Calculated properties

At the rev-vdW-DF2 level, CrO2Cl2 on unpassivated, bare Cu(111) (associative (non-dissociative) adsorption at 1.14 nm⁻²) (remark: the same calculation in r2SCAN+rVV10 missed its lab check) shows an adsorbate binding energy Eb (more negative = stronger binding) of -1.88 eV. According to r2SCAN on HSE06 geometries, an As substitutional on Zr in monoclinic zirconia (charge -2, spin 1/2, about C1 symmetry, nucleus: O with 2 Zr at 1.97 to 1.98 Å, 2.61 Å from the atom with the most spin) (remark: this charge is never the stable one) has an e²qQ/h for ¹⁷O of 0.88 MHz and a net spin within the atom's Voronoi cell of 0.038 electrons. At the optB88-vdW//rev-vdW-DF2 level, the reaction Mo((CH3)3CN)(NH3)* → Mo((CH3)3CN)* + NH3* on Mo/N-terminated β-Mo2N(001) (remark: the same calculation in rev-vdW-DF2 missed its lab check) shows a transition-state energy relative to the adsorbed reactant of 0.73 eV. At the PBEsol + Boltzmann transport level, B2 nickel monoaluminide in No. 221 (remark: the same calculation in r2SCAN missed its lab check) shows a phonon-limited electrical resistivity at 295 K of 5.34 μΩ-cm, a phonon-limited electrical resistivity at 373 K of 6.97 μΩ-cm and a phonon-limited electrical resistivity at 673 K of 13.0 μΩ-cm. According to B3LYP-D4/C-PCM with no outer waters, [SiO(C2H5O2)(OH)2]⁻(aq) (tetrahedral, singlet, ligand bound by 1 alcohol O, protonated at alcohol O; ligand, in any protonation state: ethylene glycol) has a highest harmonic frequency of 3817 1/cm. At the harmonic transition-state theory on RPBE//rev-vdW-DF2 level, the reaction CNH2* → CNH* + H* on Si-terminated CoSi2(111) shows a decadic logarithm of the forward rate coefficient in s⁻¹ at 200 °C of 1.8, a decadic logarithm of the forward rate coefficient in s⁻¹ at 300 °C of 3.7, a decadic logarithm of the forward rate coefficient in s⁻¹ at 400 °C of 5.1 and a log10 of the reverse reaction rate per site in s⁻¹ at unit coverages and 300 °C of 1.7. According to r2SCAN-D4//ωB97X-D3(BJ), gaseous Ir(NH2)2 (name: diamidoiridium) (remark: not checked against measurements) has an ionisation energy (vertical) of 7.96 eV, a vertical EA of 0.94 eV, an electron affinity E(optimized neutral) − E(optimized anion) of 1.04 eV and a vertical photodetachment energy of the anion of 0.98 eV. At the transition-state theory on HSE06-D3(BJ)//r2SCAN+rVV10 level, the etch step (*O)3Si(CH3) + H2O(g) → (*O)3Si(OH) + CH4(g) (H2O replacing CH3) on α-cristobalite SiO2(101) with 4.9 Si-CH3 per nm² (1.63 nm² cell) (remark: r2SCAN+rVV10 missed its lab check on barriers) shows a log10(r/s⁻¹) for barrier crossing per vacant site from the gas at 1 Torr and 25 °C of -32.2, a log10(r/s⁻¹) for barrier crossing per vacant site from the gas at 1 Torr and 250 °C of -17.6, a log10(r/s⁻¹) for barrier crossing per vacant site from the gas at 1 Torr and 600 °C of -9.7, a log10 of the forward rate constant (s⁻¹) at 25 °C, starting from the adsorbed reactant of -26.6, a log10 of the forward rate constant (s⁻¹) at 250 °C, starting from the adsorbed reactant of -10.2 and a log10 of the forward rate constant (s⁻¹) at 600 °C, starting from the adsorbed reactant of -1.5. At the CCSD(T)//ωB97X-D3(BJ) level, the gas-phase dissociative ionization e⁻ + InMeI → InI⁺ + CH3 + 2 e⁻ (remark: not checked against measurements) shows a minimum energy thermochemically required for the reaction at 0 K of 9.39 eV. At the TASK on r2SCAN+rVV10 geometries level, 2H-MoSe2:Nb (P63/mmc, 12.5% Mo-site substitution, [Nb] = 2.0×10²¹ cm⁻³) (layered bulk, periodic dopants (q = 0), undoped r2SCAN+rVV10 cell, w/o SOC) (remark: not checked against measurements) shows an energy of the conduction valley at 0.25 of the way from K to H relative to the band edge (undoped host) of 0.032 eV, a change on doping in the energy of the conduction valley at 0.25 of the way from K to H relative to the band edge of 0.046 eV, a depth of the valence valley at K below the valence band edge (undoped host) of 0.330 eV and a change on doping in the depth of the valence valley at K below the valence band edge of 0.058 eV. According to HISS, V_O in amorphous In-Ga-Zn-O (In:Ga:Zn = 4:1:1 at. ratio) (EF at CBM, ½O2 as reference state, 174-atom structure no. 1) (remark: a learned potential made the glass; not checked against measurements) has a formation energy at the most stable site in charge state 0 of 2.79 eV. According to DFT-r2SCAN, a Zn atom (bonded to 3 O; to 4 O without the defect; 1.79 Å from the defect) at an O vacancy (charge 0; the missing O was bonded to 3 In and 1 Zn; nearest metals Zn at 1.8 Å, In at 1.9 Å, In at 2.1 Å, In at 2.2 Å and In at 3.6 Å) in a-InGaZnO (In:Ga:Zn = 2:1:1) (remark: not checked against measurements; a learned potential made the glass; includes a lasting rearrangement of the glass; with the core hole its sign may differ) has an initial-state Zn 1s core-level shift (CLS) from the mean Zn binding energy in the defect-free film of 0.47 eV and an initial-state chemical shift of the Zn 1s XPS binding energy from the same atom's defect-free value of 0.58 eV. At the r2SCAN+rVV10 level, o-HfO2 (Pca2₁, polar) (film orientation (101), biaxial strain -2%, switching mode uniform, path via Pbcm with O through the cation planes) shows an average relative displacement of anions and cations on polarization reversal of 0.662 Å and an effective anion charge averaged over the switching path of -2.03 e. At the PBE0-D3(BJ)//ωB97X-D3(BJ) level, the oxidative addition Pt(CH3)2(g) + HI(g) → PtH(CH3)2I(g) (remark: the same calculation in ωB97M-V missed its lab check on transition metals' reaction enthalpies) shows a heat of reaction ΔH at 298 K of -130.1 kJ mol⁻¹. According to CCSD(T)//ωB97X-D3(BJ), the gas-phase dissociative ionization e⁻ + SiF2(OMe) → SiF(OMe) + F⁺ + 2 e⁻ (remark: not checked against measurements) has a minimum energy thermochemically required for the reaction at 0 K of 21.80 eV. According to LAK on r2SCAN geometries, a Ga atom (bonded to 4 O; 3.45 Å from the defect) at interstitial H (charge +1; as a hydroxyl; nearest metals Zn at 2.4 Å, Zn at 2.5 Å, In at 2.7 Å, Ga at 2.7 Å and Zn at 2.8 Å) in amorphous InGaZnO4 cooled from the melt at 3 K/ps (remark: such values missed their lab check; a learned potential made the glass; includes a lasting rearrangement of the glass; the sign means little, as η is near 1) has a ⁷¹Ga quadrupole coupling constant (C_Q) of 22.9 MHz. According to harmonic transition-state theory on r2SCAN+rVV10//rev-vdW-DF2, the decomposition of *CHC to *CH and *C on O-modified Mo(110) (O adatom coverage 6.2 nm⁻²) (supercell area of 1.12 nm²) (remark: the same calculation in rev-vdW-DF2 missed its lab check on clean surfaces' barriers; the layer rearranges into a higher form than its reference, and a lower one may exist) has a log10 of the reverse reaction rate per site in s⁻¹ at unit coverages and 300 °C of -2.8. According to HISS, a-InGaZnO (In:Ga:Zn = 1:1:2) with one O atom replaced by F (O site, originally CN = 3 with r(O–Ga) = 1.86, 1.88 Å and r(O–Zn) = 1.99 Å) (remark: a learned potential made the glass; not checked against measurements; one site in one model) has an energy of the oxygen vacancy filling reaction with half a molecule of F2 (defect charge 0 unfilled and +1 filled, Fermi level at the conduction band minimum, negative if favoured) of -4.40 eV and an energy of the oxygen vacancy filling reaction with half a molecule of F2 (defect charge +2 unfilled and +1 filled, Fermi level at the conduction band minimum, negative if favoured) of -5.89 eV. At the scalar-relativistic CCSD(T) level, the Y + Cs system (two neutral atoms in free space) (CM-frame energies, classical scattering off the repulsive wall of the lowest electronic state found) (remark: not checked against measurements; less sure, as one determinant describes the pair poorly) shows a σMT(E = 100 eV) of 6.14 Å², a σMT(E = 300 eV) of 3.69 Å², a σMT(E = 1000 eV) of 1.93 Å² and a σMT(E = 3000 eV) of 1.03 Å². According to harmonic transition-state theory on RPBE//rev-vdW-DF2, the elementary step cyclo[C(CH2CH3)(SiH3)CHCHCHCH]* → C5H4Et* + SiH3* on the NiSi(111) surface terminated by both nickel and silicon (remark: a much lower path may exist; only an estimate, as no saddle converged) has a decadic logarithm of the forward rate coefficient in s⁻¹ at 200 °C of 7.0, a decadic logarithm of the forward rate coefficient in s⁻¹ at 300 °C of 8.5, a decadic logarithm of the forward rate coefficient in s⁻¹ at 400 °C of 9.6, a log10 of the reverse reaction rate per site in s⁻¹ at unit coverages and 300 °C of -4.1 and a log10 of the reactive sticking probability at 300 °C of -10.2. According to PBE0-D3(BJ)/SMD//B3LYP-D4, HF-induced Si–Si bond scission in the silicon model cluster SiH(SiH3)2–SiH3 in the aqueous phase (3 additional explicit water molecules, 1 M etchant, direct pathway without adduct formation) (remark: this method missed its lab check; the change with temperature is unreliable) has a lg(k/s⁻¹) per bond from Eyring theory at 80 °C and c(etchant) = 1 mol/L of -7.0. According to DD-PBE0 on HSE06 geometries, an O substitutional on C next to a C-site vacancy in 3C-silicon carbide (3C polytype, charge +1, spin 1/2, about Cs symmetry, nucleus: Si with 3 C at 1.87 to 1.91 Å and 1 Si at 2.63 Å, with the most spin, mean of 2 alike) (remark: the isotropic part lacks core polarization) has an isotropic hyperfine constant a(²⁹Si) of -207 MHz and a ²⁹Si dipolar hyperfine coupling T (A∥ = a_iso + 2T) of -28.5 MHz. At the B3LYP-D4/C-PCM level, the second transition state in the aqueous oxidation of the Si-Si bond of SiH(GeH3)(SiH3)-SiH3 (a cluster model of SiGe) by H2O2 (3 further explicit waters, etchant at 1 mol/L, multistep oxidation; at this point: Si-O forms, Si-Si breaks, O-O breaks and H transfer) shows a r(Si–Si_leaving) of 2.451 Å, an imaginary-mode frequency νi (magnitude) of 507 1/cm, a Si-O distance (forming bond) of 2.567 Å and a forming bond–leaving group bond angle of 43 °. At the r2SCAN-D4//ωB97X-D3(BJ) level, the pre-reaction complex of the gas-phase reaction HfI4 + C6H5OH → Hf(OC6H5)I3 + HI (singlet; second reactant: a molecular model of a phenolic hydroxyl; surface modeled: an oxidised carbon mask, or a resist) (remark: not checked against measurements) shows an enthalpy relative to the separated reactants at 298 K of -44.3 kJ mol⁻¹.